TaBr$_4$ on N-terminated ε-TaN(10$\bar{1}$1) / detailed balance with unit sticking on RPBE//rev-vdW-DF2 (remark: the same calculation in rev-vdW-DF2 missed its lab check on binding energies; some starts fell apart, so it may be short-lived) / log10 of the desorption rate constant in s⁻¹ (200 °C) -17.2 / log10 of the desorption rate constant in s⁻¹ (300 °C) -11.0 / log10 of the desorption rate constant in s⁻¹ (400 °C) -6.7
clean Ru(0001), surface Ru atom (bonded to H and 9 Ru, and to C of the adsorbate; 0.1 Å above the adsorbate-free surface's top heavy atom; one of 2 alike) beside reacted SiH3(NEt2) (split into C4H10NSi (on Ru) and 3 × H (on Ru)), coverage 0.99 per nm² / PBEsol ΔSCF on r2SCAN+rVV10 geometries (remark: its lab check passed, but had no case like this; other products may be lower) / core-level Ru 3d5/2 binding energy (from the Fermi level, calibrated to one measured line) 279.82 eV / core-level Ru 3d5/2 binding-energy shift (relative to the substrate's own line) -0.17 eV
H interstitial in amorphous In-Ga-Zn-O (In:Ga:Zn = 1:2:1), 171-atom sample no. 2, Fermi level at the conduction band minimum, against ½H2 / HSE06 (relaxed in HSE06) (remark: a learned potential made the glass; the activation energy is too high, to judge by measurements) / lowest formation energy plus long-range migration barrier (charge +1) 0.31 eV
an O vacancy near the interface of Al2O3 on Al0.25Ga0.75N(0001), 0.8 Å into the amorphous Al2O3 from interface 1, the Ga face, (0001), of Al0.25Ga0.75N against Al2O3, total charge 0, reaction: the O vacancy + H2 → 2 H on its cations / r2SCAN meta-GGA (remark: one path at one site in one model; an end point may not be fully relaxed; more than one step, with one saddle converged; not checked against measurements) / forward barrier 0.60 eV
H2 adsorbed on W(110) / detailed balance with unit sticking on optB88-vdW//rev-vdW-DF2 (remark: the same calculation in rev-vdW-DF2 missed its lab check on binding energies) / log10 of the desorption rate constant in s⁻¹ (200 °C) 11.0 / log10 of the desorption rate constant in s⁻¹ (300 °C) 11.5 / log10 of the desorption rate constant in s⁻¹ (400 °C) 11.9
Mo(C$_6$H$_6$)$_2$/CH$_3$OH thermal ALD process for Mo on Mo(110), doses: 10 Pa for 2 s then 100 Pa for 10 s, with 5 s purges / a mean-field microkinetic model on optB88-vdW//rev-vdW-DF2 (worse than guessing on published processes) (remark: this model missed its lab check; the model has no sink for the precursor's carbon, so any that stays limits growth; saturation is unsure, as dense layers rebuild the surface; no growth of Mo, with solid C favoured; that may be false, as this functional puts deposition too far uphill) / net Mo growth per cycle (200 °C) 0.00 atoms/nm² / net Mo growth per cycle (300 °C) 0.00 atoms/nm²
near-interface V_O, SiO$_2$ on the polar faces of GaN, 1.4 Å into the amorphous SiO2 from interface 2, the N face, (000-1), of GaN against SiO2, at a site bonded to 2 Si / HSE06 hybrid DFT (remark: one site in one model; a metastable level; this method missed its lab check) / transition level above valence band of GaN (+1/0) 1.28 eV / transition level below conduction band of GaN (+1/0) 1.93 eV / transition level above valence band of amorphous SiO2 (+1/0) 2.33 eV / transition level below conduction band of amorphous SiO2 (+1/0) 5.15 eV
gas-phase dissociative ionization e⁻ + Ti(NMe2)(OH) → Ti(NMe2) + OH⁺ + 2 e⁻ / r2SCAN-D4//ωB97X-D3(BJ) (remark: not checked against measurements; a ground state's spin is unsure) / thermochemical threshold energy at 0 K 18.20 eV
CuAl$_2$ (copper dialuminide) (I4/mcm, #140), Ti_Al-F_i pair, θ phase structure, 96-site supercell, 3.23 Å apart, sharing no host neighbours, F beside 2 Al / r2SCAN meta-GGA (remark: not checked against measurements; the interaction reaches far, so further shells and periodic images may matter) / binding energy (positive if they attract) -0.080 eV
Sn$_2$La (Cmmm, #65), r2SCAN structure, axes a < c < b / LAK + Boltzmann transport with a constant relaxation time (remark: the same calculation in r2SCAN missed its lab check on Hall coefficients for a constant mean free path) / ordinary weak-field Hall coefficient at 295 K (negative if electron-like) (field along a) 6.18 ×10⁻¹⁰ m³/C / ordinary weak-field Hall coefficient at 295 K (negative if electron-like) (field along b) -4.43 ×10⁻¹⁰ m³/C / ordinary weak-field Hall coefficient at 295 K (negative if electron-like) (field along c) 2.80 ×10⁻¹⁰ m³/C / ordinary weak-field Hall coefficient at 295 K (negative if electron-like) (averaged over directions) 1.52 ×10⁻¹⁰ m³/C
Si$_{36}$N$_{22}$C$_{28}$H$_{54}$ model of a-SiCN:H at 39 at% H, reaction Si-H + H2O → Si-OH + H2 of one molecule with one Si-H bond, at one 1.5 Å bond picked for a low transition state, with the attacked Si bonded to 1 H, 1 N and 2 C, and the leaving H to 1 Si / r2SCAN+rVV10 (remark: the glass is a bond-switching model) / zero-point correction to the energy of the molecule beside the bond before it reacts (relative to the free gas and the empty glass) 0.05 eV / zero-point correction to the transition-state energy (relative to the free gas and the empty glass) -0.05 eV / zero-point correction to the reaction energy (from the free gas and the empty glass, with the by-product removed to the gas) -0.16 eV
Si nitride Si-N bond cleavage by H$_2$PO$_4$⁻ (Si(NH$_2$)$_3$-NHSiH$_3$ cluster, aqueous phase), 3 further explicit waters, etchant at 1 mol/L, associative path / LC-ωPBE-D3(BJ)/SMD//B3LYP-D4 (remark: this method missed its lab check) / Gibbs energy of the product complex relative to the separated reactants (25 °C) -25.9 kJ/mol
ordered Hf$_{0.5}$Zr$_{0.5}$O$_2$ (P$\bar{1}$, #2), Ga$_{Zr}$ center, an ordered alloy / r2SCAN meta-GGA / distance from the Ga atom to its nearest neighbour, O (charge -2) 1.91 Å / displacement of the Ga atom from the lattice site (charge -2) 0.28 Å / distance from the Ga atom to its nearest neighbour, O (charge -3) 2.09 Å / displacement of the Ga atom from the lattice site (charge -3) 0.15 Å
model 2 of the SiO$_2$/Si$_3$N$_4$ interface, N atom (bonded to 2 Si at 1.62 to 1.63 Å with an angle of 127°; 0.0 Å from the defect's centre; 5.1 Å into the amorphous Si3N4 from the interface) at an N dangling bond (backed by two Si) (charge -1; 5.1 Å into the amorphous Si3N4 from the interface) in a stack / r2SCAN ΔSCF on HSE06 geometries (remark: atoms' shifts narrowly missed their lab check; one small model of the interface) / core-level N 1s binding-energy shift (relative to the same atom without the defect) -2.93 eV
*Ti(CH$_3$)$_2$ → *Ti(CH$_3$) + *CH$_3$ on the Si-terminated (111) facet of C54-TiSi$_2$ / harmonic transition-state theory on RPBE//rev-vdW-DF2 (remark: the saddle is mainly another motion than the bond's breaking) / log10 of the forward rate constant in s⁻¹ (200 °C) 8.3 / log10 of the forward rate constant in s⁻¹ (300 °C) 9.1 / log10 of the forward rate constant in s⁻¹ (400 °C) 9.7 / log10 of the backward rate constant in s⁻¹ (300 °C, per site at unit coverages) 5.0
reaction SiH2I2* → SiH2I* + I* on Si-terminated PtSi(011) (axes b < a < c) precovered with 6.3 Cl per nm², 1.58 nm² cell / rev-vdW-DF2 (remark: this method missed its lab check on clean surfaces' barriers; the barrier may be too high, as the path starts above the reactants' lowest state; the layer rearranges into a higher form than its reference, and a lower one may exist; it binds differently on the clean surface) / energy of the transition state less that on the clean surface, both relative to the gas 1.58 eV
bare TiN(100), ordered monolayer of the carboxylic acid C13H10O2 (R-COOH → RCOO* + ½ H2, R = biphenyl-4-yl), 4.48 molecules per nm², 2 per cell / BEEF-vdW on rev-vdW-DF2 geometries (remark: not checked against measurements) / reaction energy per molecule (from the uncoated surface and the gas, negative if favourable) -2.58 eV / work function of the uncoated surface 3.14 eV
InSb (indium monoantimonide), Sn$_{In}$ center, with the pure elements as reservoirs / HSE06 hybrid DFT (remark: an unsure finite-size correction; not checked against measurements) / formation energy with Fermi level in mid gap 0.38 eV / most stable charge with Fermi level in mid gap 1 e / formation energy with Fermi level at valence band top (charge +1) 0.20 eV
a-In–Ga–Zn–O with cation ratio In:Ga:Zn = 2:1:1, O atom (bonded to 3 In and 1 Ga; 3.57 Å from the defect) at interstitial H (charge -1; as a hydroxyl; nearest metals Ga at 2.5 Å, Ga at 2.6 Å, In at 2.8 Å, Ga at 3.1 Å and Ga at 3.1 Å) / LAK on r2SCAN geometries (remark: such values missed their lab check; a learned potential made the glass; it may ionize in a larger cell; metals trap two of the electrons, and in HSE06 such forms are almost never as stable as charge +1; includes a lasting rearrangement of the glass) / quadrupole coupling C_Q of ¹⁷O -3.04 MHz
the reaction Ir(CH2CHCH2)3(g) + 21/2 O2(g) → Ir(s) + 9 CO2(g) + 9/2 H2(g) + 3 H2O(g) / optB88-vdW//rev-vdW-DF2 (remark: this method missed its lab check, putting depositions too far uphill) / electronic reaction energy -43.92 eV / reaction free energy with each gas at 1 bar (200 °C) -47.14 eV / reaction free energy with each gas at 1 bar (300 °C) -47.70 eV / reaction free energy with each gas at 1 bar (400 °C) -48.28 eV
monoclinic hafnium(IV) oxide (P2$_1$/c, #14), Ru$_{i}$ center, charge +3, spin 1/2, about Ci symmetry, nucleus: O with 1 Ru at 2.01 Å and 3 Hf at 2.13 to 2.22 Å, 2.01 Å from the atom with the most spin, mean of 2 alike / HSE06 hybrid DFT / principal ¹⁷O hyperfine value (smallest in size) 2.74 MHz / principal ¹⁷O hyperfine value (middle in size) 4.67 MHz / principal ¹⁷O hyperfine value (largest in size) -16.6 MHz / core-polarization part of the isotropic ¹⁷O hyperfine coupling 4.05 MHz
gaseous SiMe3(vinyl)⁺, doublet, cation of: vinyltrimethylsilane / ωB97X-D3(BJ) / Hirshfeld charge on the Si atom 0.46 e / least positive Hirshfeld charge on one methyl ligand 0.02 e / most positive Hirshfeld charge on one methyl ligand 0.08 e / Hirshfeld charge on the vinyl ligand 0.44 e / Hirshfeld spin population on the Si atom 0.08 / lowest Hirshfeld spin population on one methyl ligand 0.00
the gas-phase dissociative ionization e⁻ + C2H5I → C2H5 + I⁺ + 2 e⁻, parent molecule: iodoethane / ωB97M-V//ωB97X-D3(BJ) / thermochemical threshold energy at 0 K 12.60 eV
OH⁻ attack on a GeH$_2$(SiH$_3$)-SiH$_3$ cluster representing SiGe with Ge–Si bond rupture in aqueous medium, 3 further explicit waters, etchant at 1 mol/L, direct path with no adduct / PBE0-D3(BJ)/SMD//B3LYP-D4 (remark: this method missed its lab check; no saddle was found, so a constrained structure stands in for it) / Gibbs energy of the first transition state relative to the separated reactants (Ge-O forms, Ge-Si breaks and H transfer, 25 °C) 125.1 kJ/mol
oxygen-vacancy–hydrogen complex near the interface of an amorphous HfO$_2$ film on amorphous In$_3$GaZn$_2$O$_8$, 6.4 Å into the amorphous In3GaZn2O8 from interface 1 / HSE06 hybrid DFT (remark: one site in one model; the passivant doesn't stay bonded at the defect) / net spin moment (charge state +1) 0.00 μB / length of the H atom's shortest bond, to O (charge state +1) 0.976 Å / intrinsic atomic orbital (IAO) charge of the H atom (charge state +1) 0.36 e
amorphous InGaZnO$_4$ capped with amorphous HfO$_2$, O atom (bonded to 1 H at 0.99 Å, 1 Zn at 1.99 Å and 1 Hf at 2.10 Å; bonded to the added H; 0.7 Å into the amorphous InGaZnO4 from the interface) at an O vacancy with added H (charge +3; 0.2 Å into the amorphous InGaZnO4 from the interface) in a stack / HSE06 ΔSCF (remark: atoms' shifts narrowly missed their lab check; one small model of the interface; includes a wider rearrangement of the stack; atoms move off their sites; the passivant doesn't stay bonded at the defect) / core-level O 1s binding-energy shift (relative to the mean line inside the amorphous InGaZnO4 without the defect) 0.77 eV
α-cristobalite SiO$_2$(101) surface with a coverage of 4.9 Cl/nm², etch step (*O)3SiCl + HF(g) + NH3(g) → (*O)3SiF + HCl(g) + NH3(g) (HF replacing Cl, with NH3 as the proton's relay), 1.63 nm² cell / r2SCAN+rVV10 / change in the cell's outward dipole (after the step, with any gaseous product gone, from the surface before the step) -0.05 e Å
Si at the Ru(0001)/TiN(111) coincidence interface with Ti-terminated TiN, one solute atom per 1.01 nm², matched at 16:13 surface cells, rotated by 13.9°, TiN strained by 0.3% and 0.3% / r2SCAN meta-GGA (remark: not checked against measurements; an idealized interface, with no sites tried inside the TiN) / segregation energy from a substitutional site in bulk Ru (negative if bound) (most stable site) -0.61 eV
one F atom replacing one O atom in amorphous In-Ga-Zn oxide (In:Ga:Zn atomic ratio 5:1:6), charge +1, as a fluoride ion, with F bonded to Zn at 2.22 Å, Zn at 2.25 Å, In at 2.33 Å, In at 2.35 Å / r2SCAN meta-GGA (remark: a learned potential made the glass) / highest harmonic wavenumber of the defect's atoms, with the host held 342 cm-1 / Bader charge of that F -0.81 e
β-Si3N4 (P63/m), interstitial Cr, with the pure elements as reservoirs / r2SCAN with HSE06 band edges (remark: a lower state may be missing; not checked against measurements) / formation energy with Fermi level in mid gap 3.15 eV / most stable charge with Fermi level in mid gap 1 e
wurtzite ZnO alloyed with Ca at 8.33% of the cation sites, (0001) film at +2% biaxial strain, one quasi-random Zn44Ca4O48 cell / r2SCAN+rVV10 (remark: this method missed its lab check) / optical permittivity perpendicular to c 4.25 / optical permittivity along c 4.24
gas-phase reaction Rh(dmap)3 + H2 → RhH(dmap)2 + Hdmap, dmap: 1-dimethylamino-2-propoxo / PBE0-D3(BJ) / magnitude of the transition state's imaginary frequency 1138 cm-1 / H-H distance in the transition state (breaking bond) 1.015 Å / Rh-O distance in the transition state (breaking bond) 2.106 Å / O-H distance in the transition state (forming bond) 1.338 Å / Rh-H distance in the transition state (forming bond) 1.725 Å